## reaction AlH3(N(CH3)3)* → AlH2(N(CH3)3)* + H* on Mo(110) precovered with 5.3 Br per nm², 1.12 nm² surface supercell
harmonic transition-state theory on optB88-vdW//rev-vdW-DF2 results
remark: the same calculation in rev-vdW-DF2 missed its lab check on clean surfaces' barriers; the layer rearranges into a higher form than its reference, and a lower one may exist; may be too fast, as any rise to the separated fragments isn't counted
log10 of the reactive sticking coefficient at 300 °C, neglecting site blocking by the layer: 0.0